* amorphous SiO2 of ordinary density, built by bond switching, one Ar atom, at one cell's bottleneck, in a ring of 7 Si and 7 O atoms, centred 2.22 Å from the nearest atom of the undisturbed glass, closest contact Ar to O 2.62 Å, at the transition state: r²SCAN+rVV10 (remark: the glass is a bond-switching model) harmonic wavenumber of the guest with the glass held still (highest mode) 280 cm-1, harmonic wavenumber of the guest with the glass held still (2nd highest mode) 200 cm-1